Simulation summary

- SrGa2Se4 (Cccm), (011) surface, ending in 2 Se over Ga, from the bulk band edges: HSE CBM depth below vacuum 3.8 eV
- Rb$_{2}$Se$_{2}$Te (010) surface (Cmc2$_{1}$, No. 36), Rb termination above Rb and 2 Se, from the bulk band edges: HSE CBM depth below vacuum 2.0 eV
- As$_{2}$O$_{8}$Zn$_{3}$ (011) surface (P2$_{1}$/c, No. 14), O (out of AsO) termination above Zn, O, As (out of AsO) and O, from the bulk band edges: HSE CBM depth below vacuum 4.6 eV
- CCTO (CaCu$_{3}$O$_{12}$Ti$_{4}$), (110) surface, 2 O termination above O, from the bulk band edges: r²SCAN CBM depth below vacuum 5.1 eV
- Ca$_{5}$SnTe$_{6}$ (101) surface (C2/m, No. 12), Ca$_{3}$SnTe$_{4}$ (out of Ca$_{5}$SnTe$_{6}$) termination above Ca$_{5}$SnTe$_{6}$, from the bulk band edges: HSE CBM depth below vacuum 2.7 eV
- Ba2InSbSe5 (Cmc21), (010) surface, ending in Se over Se, from the bulk band edges: HSE CBM depth below vacuum 4.3 eV
- 10H-SZn (11-20) surface (P6$_{3}$mc, No. 186), SZn termination above SZn, from the bulk band edges: HSE CBM depth below vacuum 3.4 eV [experimental value: SZn (cubic, F-43m): electron affinity = 3.9 eV (298 K)]
- ordered WSe$_{0.5}$S$_{1.5}$ (0001) surface (P-6m2, No. 187), S termination above W, S, S, W, S and Se, from the bulk band edges: r2SCAN+rVV10 CBM depth below vacuum 4.2 eV
- AgInSeTe (110) surface (Cc, No. 9), Ag termination above Te, from the bulk band edges: HSE CBM depth below vacuum 4.7 eV
- α-BaO$_{8}$P$_{2}$Zr (001) surface (C2/m, No. 12), a half layer of Ba termination above O, from the bulk band edges: HSE CBM depth below vacuum -0.7 eV
- δ-O$_{7}$Si$_{2}$Y$_{2}$ (010) surface (Pnma, No. 62), Y termination above 2 O, from the bulk band edges: HSE CBM depth below vacuum -1.8 eV
- LiMn$_{2}$O$_{4}$ (001) surface (C2/m, No. 12), a half layer of Mn termination above Li, from the bulk band edges: HSE CBM depth below vacuum 2.6 eV
- Bi$_{2}$GeS$_{4}$ (011) surface (Pnma, No. 62), S termination above BiS, from the bulk band edges: HSE CBM depth below vacuum 4.1 eV
- orthorhombic CsAlCl₄(100) slab (Pnma), Cl-terminated, with Cs beneath, from the bulk band edges: r2SCAN+rVV10 CBM depth below vacuum 1.1 eV
- rutile-type CaCl$_{2}$ (110) surface, Cl termination above Ca$_{2}$Cl$_{2}$, from the bulk band edges: r2SCAN+rVV10 CBM depth below vacuum 2.4 eV
- Na5VO5 (Pbcm), (010) surface, ending in O over O and 3 Na, from the bulk band edges: r²SCAN CBM depth below vacuum 2.1 eV
- BeTe$_{2}$Zn (100) surface (Pmn2$_{1}$, No. 31), BeTe2Zn termination above BeTe2Zn, from the bulk band edges: r2SCAN+rVV10 CBM depth below vacuum 3.0 eV
- Ba$_{3}$P$_{4}$ (110) surface (Fdd2, No. 43), P termination above Ba, from the bulk band edges: HSE CBM depth below vacuum 2.3 eV
- Bi$_{2}$GaNiO$_{6}$ (0001) surface (R3, No. 146), Ni termination above 3 O, from the bulk band edges: r²SCAN CBM depth below vacuum 4.9 eV
- C10H12Br10S8 (P-1), (010) surface, ending in 2 H over S, from the bulk band edges: HSE CBM depth below vacuum 4.0 eV
- CuHg2AlTe4 (Pmn21), (110) surface, ending in CuTe over HgTe, from the bulk band edges: HSE CBM depth below vacuum 4.2 eV
- Cu$_{3}$O$_{16}$P$_{4}$Sn (010) surface (Pm, No. 6), 2 O termination above Cu$_{2}$P$_{2}$O$_{4}$, from the bulk band edges: r²SCAN CBM depth below vacuum 7.9 eV
- Zr(AsO4)F (C2/m), (010) surface, ending in O over ZrAsO2F, from the bulk band edges: HSE CBM depth below vacuum 3.6 eV
- Ba3GeO (I4/mcm), (101) surface, ending in half a plane of BaGe over Ba, from the bulk band edges: r2SCAN+rVV10 CBM depth below vacuum 2.0 eV
- C$_{12}$H$_{12}$BIN$_{8}$Pb (011) surface (P-1, No. 2), I (out of CNH$_{3}$I) termination above H, Pb, C (out of C$_{2}$H), N, a half layer of H, CH (out of C$_{2}$H), NH, C, C$_{2}$N, CNH$_{3}$ (out of CNH$_{3}$I) and CH, from the bulk band edges: r2SCAN+rVV10 CBM depth below vacuum 1.5 eV
- AgMg2InSe4 (Cm), (110) surface, ending in Se over Mg, from the bulk band edges: HSE CBM depth below vacuum 4.2 eV
- BaTm2S4 (Pnma), (100) surface, ending in Ba over S, from the bulk band edges: HSE (remark: 4f levels left out) CBM depth below vacuum 2.2 eV
- O$_{3}$Te (010) surface (Pnna, No. 52), a half layer of O termination above O and Te, from the bulk band edges: r²SCAN CBM depth below vacuum 7.4 eV
- Ca$_{3}$MgO$_{4}$ (010) surface (Pmmm, No. 47), Ca$_{2}$O$_{2}$ termination above CaMgO$_{2}$, from the bulk band edges: HSE CBM depth below vacuum -1.1 eV
- Cd3ZnTe4 (P-43m), (100) surface, ending in half a plane of Cd over 2 Te, from the bulk band edges: r2SCAN+rVV10 CBM depth below vacuum 4.0 eV
- Ca2Zr3O8 (C2/m), (31-1) surface, ending in O over O and ZrO, from the bulk band edges: r²SCAN CBM depth below vacuum 2.5 eV
- Cl$_{3}$CsNi (21-30) surface (P6$_{3}$/mmc, No. 194), Cl termination above Cl, Cs and Cl, from the bulk band edges: r2SCAN+U+rVV10 CBM depth below vacuum 3.6 eV